DFT results

When the (100) surface of ordered SnS0.5Se0.5 (space group Pmn21, no. 31) (8.2 Å film) is calculated with r²SCAN, the ionization potential is 5.3 eV.
We ran PBE on the (11-20) surface of InBNP (space group P3m1, no. 156) (5.1 Å film) and found that its surface energy is 0.7 J/m2.
We ran r²SCAN on Ti2WVO8 (space group Cm, no. 8) (remark: doubtful: it includes the strain energy of another functional's geometry) and found that its energy of mixing from Ti3VO8 and W3VO8 in the Cm structure is -57.20 meV/atom.
We ran r²SCAN on the (100) surface of SnSiGe2 (space group Pmn21) (4.1 Å film, hydrogen-capped) and found that its ionization potential is 5.1 eV.
When a neutral vacant Hf site (next to 6 N) in Hf3CN2 (space group P-3m1, no. 164) (24-atom cell) is calculated with r²SCAN, the mean outward shift of the defect site's first shell of neighbours is 0.117 Å and the largest shift of a host atom is 0.117 Å.
When IrCu6Al (space group P4/mmm, no. 123) is calculated with LDA (VWN), the density of states within about 0.4 eV of the Fermi level is 0.356 states/eV per atom.
We ran PBE+D3(BJ) on HfPtSe3Te (space group Pm, no. 6) and found that its density of states within about 0.4 eV of the Fermi level is 0.195 states/eV per atom.
We ran PET-OMat-S (machine-learned potential) on Al5GaPAs2Sb3 (space group Pm, no. 6) and found that its bulk modulus is 57 GPa.
When HfMoC (space group P3m1, no. 156) is calculated with MACE-MPA-0 (machine-learned potential), the formation energy is -0.4 eV/atom.
When the (110) surface of C11b tungsten silicide (11.4 Å film) is calculated with PW91, the work function is 4.3 eV. In experiments on WSi2 (I4/mmm), the work function is 4.62 eV.
We ran PBEsol on Cd5S2SeTe2 (space group R3m) (remark: doubtful) and found that its shear modulus (Hill average) is 13.39 GPa, its Young's modulus (Hill average) is 36.80 GPa, its elastic constant C11 is 69.20 GPa, its elastic constant C12 is 41.10 GPa, its elastic constant C13 is 35.08 GPa and its elastic constant C33 is 79.00 GPa.
We ran HSE06@PBE on the (10-10) surface of 2H-aluminum monophosphide (6.7 Å film) and found that its ionization potential is 6.2 eV.
When a neutral vacant N site (site 2 of 2) in Hf4AlN3 (space group P63/mmc, no. 194) (48-atom cell) is calculated with PBE, the density of states within about 0.4 eV of the Fermi level is 0.280 states/eV per atom.
We ran vdW-DF-cx on the (001) surface of B19 MoIr (space group Pmma) (9.6 Å film) (remark: doubtful: it includes the strain energy of another functional's geometry) and found that its surface energy is 3.2 J/m2.
When Cs2SnPbBr6 (space group P4/mmm) is calculated with r²SCAN, the energy of mixing from CsPbBr3 and CsSnBr3 in the Pm-3m structure is 1.381 meV/atom.
We ran PBE+D3(BJ) on a sheet of VSnS2Se2 (space group C2/m) (1 layer) and found that its work function is 5.6 eV.